| Compound | Symmetry | Case | Theory | Remark | Result |
|---|---|---|---|---|---|
| rhombohedral La$_6$IrCoPt$_2$ intermetallic | R3 | Sr atom occupying a La lattice site (site 2 of 2), 1/24 substitution | r2SCAN | - | density of states within about 0.4 eV of the Fermi energy 0.745 states/eV per atom |
| orthorhombic yttrium antimonide (Y$_2$Sb) | Pnma | (110)-oriented surface, 7.6 Å thick film | PBEsol | - | workfunction 3.27 eV |
| gray As | - | substitutional Sn dopant, 1/54 substitution | HSE06+D3(BJ) | doubtful: it includes the strain energy of another functional's geometry | substitutional energy -0.30 eV |
| tetragonal TiV$_2$Pt$_9$ intermetallic | P4/mmm | Sn atom occupying a vanadium lattice site, 1/8 substitution | MACE-MPA-0 (machine-learned potential) | - | substitutional energy 0.24 eV |
| rhombohedral nickel gold antimonide (Ni$_3$AuSb$_8$) | R$\bar{3}$ | (0001)-oriented surface, 7.3 Å thick film | PBEsol | - | density of states within about 0.2 eV of the Fermi energy 0.788 states/eV per atom |
| rhombohedral CaLaPTe (11$\bar{2}$0) surface | R3m | 10.8 Å thick film | HSE06 | - | computed lowest direct bandgap 1.288 eV |
| monoclinic InSbF$_6$ | C2/m | Pb atom occupying an In lattice site, 1/4 substitution | r2SCAN | doubtful: the cells may differ in a second way, such as a distortion that only some of them made, so their differences needn't come from the stated change | substitutional energy 1.90 eV |
| rhombohedral YSc$_2$Pd$_4$Zn intermetallic | R$\bar{3}$m | - | r2SCAN | - | ΔH$_f$ -0.82 eV per atom |
| monoclinic vanadium palladium telluride (VPdTe$_4$) | Cm | sheet, 2-layer stack | PBEsol | - | net spin moment 0.00 μB/atom |
| hexagonal SrAgIn intermetallic | P$\bar{6}$2m | (10$\bar{1}$0)-oriented surface, 13.5 Å thick film | HSE06 | - | computed electronic band gap 0.00 eV |
| monoclinic NiPSe$_3$ | C2/m | Si atom occupying a P lattice site, 1/6 substitution | vdW-DF-cx | not the ground state; doubtful: the moment doesn't fit the electron count, so bands are partly filled on this k-mesh | total magnetization of the cell 8.204 Bohr magnetons; max. atomic spin moment m$_s$ 0.888 Bohr magnetons |
| Mg5SSe4 | Immm | - | vdW-DF | doubtful | m$_e$* 0.30 m₀ |
| monoclinic Ta$_5$Pt intermetallic | C2/m | (100)-oriented surface, 14.4 Å thick film | PBEsol | - | workfunction 4.27 eV |
| monoclinic Ba$_2$Pt$_2$In intermetallic | C2/c | - | HSE06 | - | density of states within about 0.2 eV of the Fermi energy 0.291 states/eV per atom |
| hexagonal yttrium nickel arsenide (Y$_2$NiAs$_2$) | P6$_3$/mmc | - | HSE06 | - | density of states within about 0.4 eV of the Fermi energy 0.197 states/eV per atom |
| delta′-Ti$_2$N | I4$_1$/amd | Ta atom occupying a Ti lattice site, 1/20 substitution | PBEsol | - | substitutional energy 0.72 eV |